According to PBEsol, FePdS2 (space group P-6m2) (on the lattice of VPdS2) has a longitudinal acoustic velocity (polycrystalline average) of 4.969 km s⁻¹, a transverse sound velocity vt of the polycrystalline aggregate of 2.676 km s⁻¹ and an elastic-constant Debye temperature TD of 359.1 K.
According to RS-DDH, CO2-III (space group Cmce) (at 2 GPa) has a calculated direct band gap of 12.07 eV.
At the PBEsol level, CuGe2S3 (space group #164) shows a near-Fermi-level density of states (DOS, window half-width ≈ 0.2 eV) of 0.362 states/eV per atom.
According to SevenNet-l3i5 (machine-learned potential), zinc metasilicate (space group #155) has a C44 of 75.36 GPa, a Poisson's ratio (Hill) of 0.343, a longitudinal acoustic velocity (polycrystalline average) of 7.627 km s⁻¹, a transverse sound velocity vt of the polycrystalline aggregate of 3.727 km s⁻¹ and an elastic-constant Debye temperature TD of 594.4 K.
At the HSE06 level, MgSc3Ni2 (space group P4/mmm) shows a calculated E_gap of 0.0 eV.
At the PBEsol+U level, wurtz-stannite Cu2FeS4Si (90° spiral spin structure) (remark: doubtful) shows a relative energy ΔE (FM start = 0) of -11.01 meV per Fe atom.
At the PET-OMat-S (machine-learned potential) level, Si3Ti2Zr3 (space group #63) shows a volume per atom of 18 Å³ per atom.
According to PET-OMat-S+D3(BJ) (machine-learned potential), AlGa2Sb3 (space group #8) has a formation energy from the elements of -0.1 eV atom⁻¹.
At the r²SCAN+D3(BJ) level, As4Pt4Zr3 (space group #121) (remark: doubtful) shows an average high-frequency dielectric constant of 17.35 and a mean long-wavelength refractive index of 4.166.
At the r2SCAN level, AlTi2W (space group #123) shows an a of 3.253 Å, a cell length c of 6.097 Å, a ρ of 7.891 g cm⁻³ and a mean distance to the closest neighbouring atom of 2.739 Å.
According to SevenNet-0 (machine-learned potential), Rb2ScSbSe4 (space group P2/m) has a formation energy from the elements of -1.1 eV atom⁻¹.
According to PBEsol, Co5Ni2 (space group #139) (P = 2 GPa) has a magnetic moment per atom of 1.3 μB per atom.
According to AM05, Ba4MgZn3Ge4 (space group Imm2) has a calculated E_gap of 0.0 eV.
At the MACE-MPA-0 (machine-learned potential) level, Ag3Ga2 (space group C2/m) shows a volume per atom of 19 Å³ per atom.
At the rVV10 level, C4H10Se (space group P1) (+1% biaxial strain in the (010) plane) shows a hole effective mass (harmonic mean over directions) of 5.324 m0.
At the PET-MAD-S 1.6 (machine-learned potential) level, BiScZn (space group #139) shows a volume per atom of 23 Å³ per atom.